## Ir(111) with a quarter monolayer of O adsorbed at fcc hollows in a (2×2) pattern, C atom (bonded to O and S, and to Ir of the surface) of intact adsorbed COS, adsorption density 0.98 nm⁻²
r²SCAN ΔSCF on r²SCAN+rVV10 geometries results
remark: not checked against measurements; at best metastable, as a reacted form is lower
binding-energy shift ΔE_b of the C 1s photoemission peak after adding the work function of the surface without adsorbates, taking C attached to O and S in gas-phase COS as zero: -4.12 eV
initial-state part of the C 1s shift (relative to C bonded to O and S in gaseous COS, after adding the adsorbate-free surface's work function): -0.21 eV
final-state (screening) part of the C 1s shift (relative to C bonded to O and S in gaseous COS, after adding the adsorbate-free surface's work function): -3.91 eV

## low-cristobalite SiO₂(101) (single-silanol coverage: 4.9 nm⁻²), band of the Si-O stretch of OH bonded to Si (mixed with the motion of the slab's own bonds; one mode per cell) at the reacting site before the step O-SiH2I* + H2O → O-SiH2(OH)* + HI (earlier: SiH2I2 binds at O-H and loses I as HI), 1.6 nm² per periodic cell
rev-vdW-DF2 results
mean bond length ⟨r⟩ of the stretching bonds: 1.640 Å

## oxygen atom replacing selenium in a free-standing 1T-ZrSe₂ monolayer
r²SCAN+rVV10 results
remark: not checked against measurements
zero-charge defect formation energy, reservoirs O₂ gas and elemental solid Se: -2.76 eV

## Sr and Zr co-doped wurtzite AlN (8.33% and 8.33% of cation sites, respectively), fully relaxed, single Al₄₀Sr₄Zr₄N₄₈ SQS, single domain
r²SCAN+rVV10 results
remark: this method missed its lab check
piezo coefficient d33: 7.4 pm/V
piezo coefficient d31: -3.2 pm/V
piezo coefficient d15: -4.3 pm/V
d33,f piezo coefficient of a clamped thin film (c-axis direction): 5.02 pm/V

## gas-phase reaction SnF3Cl → SnF2Cl + F
a collision-limit estimate on CCSD(T)//PBE0-D3(BJ) results
remark: not checked against measurements
common logarithm of an upper bound on the high-pressure-limit rate constant in s⁻¹ at 200 °C: -32.2
common logarithm of an upper bound on the high-pressure-limit rate constant in s⁻¹ at 300 °C: -23.5
common logarithm of an upper bound on the high-pressure-limit rate constant in s⁻¹ at 400 °C: -17.4

## vacancy-compensated Sc-doped Pca2₁ ZrO₂, Sc on 6.25% of cation sites and vacancies on 1.56% of O sites, (001) film, +2% biaxial strain, Zr₃₀Sc₂O₆₃ SQS cell, homogeneous polarization switching via the tetragonal phase
HSE06 on r²SCAN+rVV10 geometries results
remark: the tetragonal structure is no minimum here, so the path may pass by others
theoretical VBM–CBM gap (at the transition state): 5.31 eV

## reaction Rh(C2H4)2(Cp)* → Rh(C2H4)(Cp)* + C2H4* on Rh(111) precovered with 5.7 NH per nm², slab cell with a surface area of 1.57 nm²
harmonic transition-state theory on RPBE//rev-vdW-DF2 results
remark: may be too fast, as any rise to the separated fragments isn't counted
log10 of the reactive sticking coefficient at 300 °C, neglecting site blocking by the layer: -17.8

## wurtzite GaN (P63mc), Fe on Ga's site next to a vacancy of Ga, charge -3, spin 5/2, about C1 symmetry, nucleus: Ga with 4 N at 1.93 to 1.96 Å, 3.18 Å from the atom with the most spin
DD-PBE0 on HSE06 geometries results
remark: the isotropic part lacks core polarization
⁶⁹Ga isotropic hyperfine coupling: 6.37 MHz
⁶⁹Ga anisotropic hyperfine parameter b (A∥ = a + 2b): 0.89 MHz

## freestanding 8-cation-layer (100) slab cleaved from bulk C2/m β-Ga₂O₃, orientation given in the axes of a 12.2 × 3.0 × 5.8 Å cell, both faces clean
r²SCAN on r²SCAN+rVV10 geometries results
remark: not checked against measurements
surface energy per unit area (mean of both faces): 0.67 J m⁻²
energy relative to the bulk β (C2/m) phase: 93.0 meV per cation
absolute difference in E_vac between the top and bottom surfaces: 0.00 eV

## gas-phase dissociative electron attachment e⁻ + BHEt2 → BEt2 + H⁻
B2GP-PLYP-D3(BJ)//ωB97X-D3(BJ) results
remark: not checked against measurements
minimum energy thermochemically required for the reaction at 0 K: 3.82 eV

## the gas-phase reaction InMe3(PMe3) → InMe3 + PMe3
ωB97M-V//PBE0-D3(BJ) results
remark: this method missed its lab check
bond dissociation energy at 298 K (as an enthalpy): 65.9 kJ mol⁻¹
G(products) − G(reactants) at 298 K and 1 bar: 21 kJ mol⁻¹
G(products) − G(reactants) at 500 K and 1 bar: -13 kJ mol⁻¹
G(products) − G(reactants) at 700 K and 1 bar: -46 kJ mol⁻¹

## the gas-phase dissociative electron attachment e⁻ + InMe(NiPr2) → InMe⁻ + NiPr2
B2GP-PLYP-D3(BJ)//ωB97X-D3(BJ) results
remark: not checked against measurements
minimum energy thermochemically required for the reaction at 0 K: 0.97 eV

## V_Si near the fully strained Si₀.₇₅Ge₀.₂₅/Si(001) heterointerface, 3.4 Å into Si from interface 1, 4-fold Si-coordinated site
DFT (r2SCAN) results
remark: one site in one model; shallow levels aren't counted; a nearby site is lower; a lower state of another sort isn't counted
preferred charge state in the p-type limit (Fermi level at the Si₀.₇₅Ge₀.₂₅ VBM): 0.00 e
q(E_F = E_CBM), Si₀.₇₅Ge₀.₂₅: -2 e

## amorphous oxide of Ga and Zn in the atomic ratio 1:1, O atom (bonded to 2 Ga and 1 Zn; 3.62 Å from the defect) at interstitial H (charge -1; as a hydroxyl; nearest metals Ga at 2.5 Å, Ga at 2.5 Å, Zn at 2.5 Å, Zn at 2.6 Å and Zn at 2.8 Å)
DFT (r2SCAN) results
remark: such values missed their lab check; a learned potential made the glass; metals trap two of the electrons, and in HSE06 such forms are almost never as stable as charge +1
¹⁷O NMR quadrupolar coupling parameter C_Q: 5.71 MHz
quadrupolar asymmetry: 0.24

## GaMe3 adsorbed on Ge(100)-(2×1), with one OH and one H on each dimer, and every OH on the same side of the row, non-dissociative adsorption, θ = 0.78 nm⁻²
RPBE-D3//r²SCAN+rVV10 results
remark: not checked against measurements; at best metastable, as a reacted form is lower in r2SCAN+rVV10
energy of adsorption, negative when adsorption is favorable: -0.80 eV

## elementary step Al(CH₃)₃Cl* + * → Al(CH₃)₂Cl* + CH₃* on Mo(111)
harmonic transition-state theory on optB88-vdW//rev-vdW-DF2 results
remark: the same calculation in rev-vdW-DF2 missed its lab check on barriers
log10 of the rate constant of the forward reaction in s⁻¹ at 200 °C: 12.5
log10 of the rate constant of the forward reaction in s⁻¹ at 300 °C: 12.6
log10 of the rate constant of the forward reaction in s⁻¹ at 400 °C: 12.6
log10 of the reverse rate constant in s⁻¹ at 300 °C, per site at unit coverages: 1.0

## beta-Si₃N₄, manganese dopant on a silicon site (Mn_Si), charge -1, spin 2, about Cs symmetry, nucleus: Si with 4 N at 1.67 to 1.75 Å, 3.08 Å from the atom with the most spin, mean of 4 alike
hybrid DFT (HSE06) results
Voronoi spin population of the atom: 0.014 electrons
local s-channel spin population (PAW-sphere projection): 0.002 electrons
local p-channel spin population (PAW-sphere projection): 0.004 electrons
N_d↑ − N_d↓ in the atom's PAW sphere: 0.004 electrons

## L12 NbRu3 (Pm-3m), r2SCAN structure
LAK results
average Fermi velocity: 6.49 ×10⁵ m/s

## isolated slab with 6 metal-atom layers built from bulk P21/c HfO₂ in the (001) orientation, 2×1 cell, bare, doped with 1 Al for Hf and 1 interstitial H per 53 Å² cell, dopants in the second cation layer
r²SCAN+rVV10 results
remark: this method missed its lab check
solute segregation energy E_segr from the film's mid-thickness (negative for favourable segregation): -0.317 eV per Al

## single Co atom adsorbed on a pseudomorphic Cu single layer on Co(0001)
RPBE results
remark: not checked against measurements; the added element's arrangement is assumed
E_d (hopping, easiest direction): 0.030 eV

## MoHCl₂⁻ + H dissociation channel of electron attachment to an isolated MoH₂Cl₂ molecule
ωB97M-V//ωB97X-D3(BJ) results
remark: not checked against measurements
minimum energy thermochemically required for the reaction at 0 K: 0.01 eV

## gaseous MoCpCl2⁻, triplet, anion of: dichloro(cyclopentadienyl)molybdenum
ωB97X-D3(BJ) results
unpaired spin population on each chlorine from Hirshfeld analysis: 0.10

## vacancy-compensated Ga-doped Pca2₁ Hf₀.₅Zr₀.₅O₂, Ga on 6.25% of cation sites and vacancies on 1.56% of O sites, lattice-matched to the polar phase's (111) plane under +2% biaxial strain, own minimum-energy orientation, cation disorder from a single Hf₁₅Zr₁₅Ga₂O₆₃ SQS
DFT-LDA results
remark: not checked against measurements
min(a_pc, b_pc, c_pc): 5.016 Å
intermediate pseudocubic lattice constant: 5.037 Å
largest pseudocubic lattice parameter: 5.234 Å

## elementary step CH₂CH* + * → CH₂* + CH* on Pt(111)
rev-vdW-DF2 results
remark: not checked against measurements
reaction energy with each species adsorbed separately: -0.05 eV

## gaseous BiO, name: bismuth monoxide
r²SCAN-D4//ωB97X-D3(BJ) results
remark: not checked against measurements
vertical ionisation energy (VIE): 8.24 eV
adiabatic ionisation potential (AIP): 8.28 eV
electron affinity (vertical): 1.24 eV
adiabatic electron affinity: 1.38 eV
anion VDE: 1.36 eV

## SiH₂Cl₂* → SiH₂Cl* + Cl* on Co-precovered Co/Si-terminated CoSi(100) (20.5 Co/nm²), slab cell with a surface area of 1.17 nm²
optB88-vdW//rev-vdW-DF2 results
remark: the same calculation in rev-vdW-DF2 missed its lab check on clean surfaces' barriers; the saddle is mainly another motion than the bond's breaking; it binds differently on the clean surface; further bonds break past the saddle
change in transition-state energy from the clean surface, with both energies relative to the gas: 0.55 eV

## isolated slab with 8 metal-atom layers built from bulk P21/c HfO₂ in the (-111) orientation, equilibrium in-plane lattice, per-area values based on the as-cut area, adsorbate-free
r²SCAN+rVV10 results
remark: not checked against measurements
average bond length d_avg in cation layer 1 from the surface (mean of both sides of the slab): 2.102 Å
average bond length d_avg in cation layer 2 from the surface (mean of both sides of the slab): 2.121 Å
average bond length d_avg in cation layer 3 from the surface (mean of both sides of the slab): 2.121 Å
average bond length d_avg in cation layer 4 from the surface (mean of both sides of the slab): 2.121 Å

## polar orthorhombic (Pca21) ZrO2 with La on 6.25% of the cation sites and Ta on 6.25% of the cation sites, (001) film at 0% biaxial strain, one quasi-random Zr28La2Ta2O64 cell
r²SCAN+rVV10 results
average transverse effective charge Z*_T of La: 4.36 e
average transverse effective charge Z*_T of Zr: 5.39 e
average transverse effective charge Z*_T of Ta: 6.29 e
average transverse effective charge Z*_T of O: -2.69 e

## Sb-doped SnO₂ (P42/mnm, 3.12% of Sn sites substituted, 8.6×10²⁰ cm⁻³), periodic array of neutral dopants, at the undoped r2SCAN lattice, site symmetry mmm
DFT (r2SCAN) results
remark: not checked against measurements
average bond length around Sb: 2.005 Å
minimum nearest-neighbour distance of Sb: 2.002 Å
maximum nearest-neighbour distance of Sb: 2.007 Å
displacement of the Sb atom from its ideal lattice site: 0.00 Å
average nearest-neighbor distance of the replaced atom in the undoped crystal: 2.064 Å

## rutile-phase TiO₂, (001) film strained to 25% of the lattice mismatch with RhO₂, space group P42/mnm, ideal rutile axes with a ≤ b
PBEsol on r²SCAN+rVV10 geometries results
remark: not checked against measurements
average BEC of Ti along a: 6.36 e
mean Born effective charge Z*_bb of Ti: 6.36 e
average Born effective charge of Ti along the c axis: 7.61 e
average BEC of O along a: -3.18 e
mean Born effective charge Z*_bb of O: -3.18 e
average Born effective charge of O along the c axis: -3.81 e

## Sb-doped In₂O₃ (Ia-3, 6.25% of In sites substituted, 1.9×10²¹ cm⁻³), periodically repeated neutral dopants, site with 6 O neighbors, r2SCAN lattice constants of the pristine host, no SOC
TASK on r²SCAN geometries results
remark: not checked against measurements; the conduction band edge is ill-defined
ΔE_C on doping, lowest sublevel of the split edge: -0.936 eV
spectral weight of the lowest level of the split conduction band edge: 64 %
dopant-induced shift of the second-lowest CBM sublevel: 1.145 eV
spectral weight of the second-lowest sublevel of the split CBM: 34 %

## Zn and W co-doped wurtzite AlN (6.25% and 2.08% of cation sites, respectively), no applied stress, one quasirandom Al₄₄Zn₃WN₄₈ supercell, single-domain homogeneous reversal by way of the h-BN-type structure
r²SCAN+rVV10 results
volume per cation site (TS): 19.87 Å³
c/a (TS): 1.297
theoretical VBM–CBM gap (at the transition state): 1.30 eV